Computed values

r²SCAN molecular dynamics gives one impact of a neutral 50 eV Ar atom on α-quartz SiO2(0001) with 9.7 geminal silanols per nm², after 6.3 exchanges per nm² of OH for F (incident along the normal, on a line that passes 0.42 Å from F at the top and 1.70 Å from H 0.1 Å below the top, slab at 0 K) (remark: not checked against measurements; one trajectory, not a mean) an exit angle of the reflected Ar (from the normal) of 26 degrees and a scattering angle of the reflected Ar (from its incident direction) of 154 degrees.
r²SCAN molecular dynamics gives one impact of a neutral 50 eV Ar atom on pristine copper (111) surface (projectile launched 75° from the normal, aimed to miss one top-layer copper atom by 1.68 Å and another by 0.98 Å, 0 K substrate) (remark: one trajectory, not a mean) an exit angle of the reflected Ar (from the normal) of 74 degrees and a scattering angle of the reflected Ar (from its incident direction) of 31 degrees.